Zr$_2$VRu$_3$Si$_3$ (zirconium vanadium ruthenium silicide) (Amm2, no. 38), +1% equibiaxial strain in (001) / GGA-PBEsol / net magnetic moment μ: 0.1 μ_B/atom
gamma-HAlO$_2$ (Cmc2$_1$, no. 36), +0.8% equibiaxial strain in (010) / mBJ / conduction-band effective mass: 0.47 mₑ